Computed values

Formula & Case & Method & Remark & Energy of the heaped or upright form less the flat-lying form [eV] \\
\hline
Cu2 cluster adsorbed on clean TiN(100) & no reaction with the surface & RPBE & the same calculation in r2SCAN+rVV10 missed its lab check & -0.09 \\